First-principles data

Calculations on monoclinic MgCd3Zn2S6 (Cm) with HSE yield an E_f of -0.93 eV/atom.